Calculated properties

| crystal | symmetry | system | theory | remark | ionization potential [eV] | measured |
|---|---|---|---|---|---|---|
| Ca₃BN₃(110) surface | No. 123 | 12.6 Å thick layer | PBE | - | 2.75 | - |
| ordered Sn₀.₅Ge₀.₅O₂(010) surface | No. 65 | 6.6 Å thick layer | PBE | - | 7.68 | - |
| alpha-cristobalite SiO2 | P41212 | (001) surface, 8.8 Å film | PBE0@PBE | - | 9.92 | SiO2 (amorphous): ionisation energy = 9.4 eV |
| Sn₂SiGe₃(112̄0) surface | No. 156 | H-passivated thin film, t = 6.4 Å | WC | - | 4.65 | - |
| Sb₂S₃ | No. 12 | freestanding sheet, 2 ML | RPBE+D3 | - | 5.63 | - |
| chalcopyrite AgAlSe₂(110) surface | - | 6.4 Å thick layer | PBE | - | 5.84 | - |
| Ge4Te3Se | - | sheet | LAK | - | 4.10 | - |
| SnPtTeSSe2 | - | neutral Sn-on-Te antisite in a sheet, 36-atom cell | PBE | doubtful | 4.89 | - |
| MgHgZnTe3 | P3m1 | (11-20) surface, 4.5 Å film | r²SCAN | - | 5.65 | - |
| Mg₂SnO₄(010) surface | No. 55 | 4.9 Å thick layer | PBE | - | 6.27 | - |
| BiSb5Se3Te6 | Cm | sheet, 1 layer | rVV10 | - | 5.26 | - |
| ordered In₀.₅Ga₀.₅S | No. 164 | freestanding sheet, 2 ML | LDA | - | 6.12 | - |
| Al₂B₃P₅(010) surface | No. 8 | 6.8 Å thick layer | HSE06@PBE | - | 5.89 | - |
| Hg₂GeO₄ | No. 70 | freestanding sheet, 2 ML | optB88-vdW | - | 6.72 | - |
| ordered Hf₀.₅Zr₀.₅O₂(001) surface | No. 14 | 5.4 Å thick layer | revTPSS | - | 6.73 | - |
| GeBiSbTe4 | Cm | sheet, 1 layer | PBE+rVV10L | doubtful | 5.18 | - |
| BAs | No. 42 | freestanding sheet, 3 ML | PBE | - | 4.70 | - |
| alpha-alane (AlH₃) | - | (112̄0) facet, 9.0 Å thick layer | PBEsol+D3(BJ) | - | 6.50 | - |
| Na2HCl | - | (11-20) film, about 7 Å thick ({110} on the underlying cubic axes), with F for the outermost Cl | LDA | - | 4.16 | - |
| ordered MgS₀.₆Se₀.₄(112̄0) surface | No. 160 | 8.2 Å thick layer | PBE | - | 6.30 | - |
| CdZn₂S₂Se(112̄0) surface | No. 156 | 3.9 Å thick layer | PBE+D3(BJ) | - | 6.00 | - |
| monoclinic Ga₂S₃(010) surface | - | 9.6 Å thick layer | PBEsol | - | 6.22 | - |
| hexagonal WO3 | P6/mmm | (11-20) surface, 8.7 Å film | PBEsol | - | 6.80 | - |
| β-InSe | No. 194 | freestanding sheet, 3 ML | revTPSS | - | 5.60 | - |
| Al₂CS(112̄0) surface | No. 160 | 6.9 Å thick layer | HSE06@PBE | - | 5.38 | - |
| ordered Mg₀.₆Zn₀.₄O(110) surface | No. 139 | 4.2 Å thick layer | PBEsol | - | 4.76 | - |
| PbSnS₂ | No. 38 | freestanding sheet, 2 ML | rVV10 | doubtful | 3.72 | - |
| LaBiS₃(112̄0) surface | No. 156 | 4.6 Å thick layer | PBE | - | 5.49 | - |
| SnSi₂CGe₂(112̄0) surface | No. 156 | 3.8 Å thick layer | r²SCAN | - | 5.09 | - |
| TiCrCl₆ | No. 146 | freestanding sheet, 1 monolayer | rev-vdW-DF2 | - | 5.43 | - |
| ordered Ga₀.₅Al₀.₅N(112̄0) surface | No. 156 | 9.5 Å thick layer | HSE06@PBE | - | 6.69 | - |
| ordered Ga₀.₅Al₀.₅P(112̄0) surface | No. 156 | 7.8 Å thick layer | PBEsol | - | 5.66 | - |